- RuF5(ad) → RuF4(ad) + F(ad) on RuSi(110) (CsCl prototype, Ru/Si-terminated) with N(CH3)2 precoverage 3.1 nm⁻², surface cell area 0.97 nm²: harmonic transition-state theory on RPBE//rev-vdW-DF2 (remark: an adsorbed state may be short-lived; the saddle has no imaginary mode on a rigid slab; may be too fast, as any rise to the separated fragments isn't counted) log10 of the forward rate constant in s⁻¹ (200 °C) 9.5, log10 of the forward rate constant in s⁻¹ (300 °C) 10.1, log10 of the forward rate constant in s⁻¹ (400 °C) 10.5
- F on O's site in amorphous In-Zn oxide (In:Zn = 1:3), at an O site originally bonded to Zn at 1.95 Å, Zn at 2.00 Å, Zn at 2.03 Å, In at 2.05 Å: HISS (remark: a learned potential made the glass; not checked against measurements; one site in one model; one of its charges may have a lower form; includes a lasting rearrangement of the glass) transition level below conduction band (+1/-1) -1.30 eV